r2SCAN predicts that Lu5Pb3 in P63/mcm has a Pb 6p electron count per atom (filled states) of 3.1 and a band center ε_6p − EF of occupied Pb states of -2.53 eV.
r²SCAN+rVV10 predicts that rhombohedral Bi2Sn3Se6 in R-3m, #166 has a Bi 6s electron count per atom (filled states) of 2.0, a mean energy of the filled bismuth 6s states measured from the valence band edge of -10.95 eV, a Bi 6p electron count per atom (filled states) of 2.4, a Sn 5s electron count per atom (filled states) of 1.9, a mean energy of the filled tin 5s states measured from the valence band edge of -6.00 eV and a Sn 5p electron count per atom (filled states) of 1.7.